crystal & space group & functional & sizes of the largest moments within atomic spheres (Ti) [μB] \\
\hline
Sr2InTiS5 & Cmc21 & HSE & 0.81 \\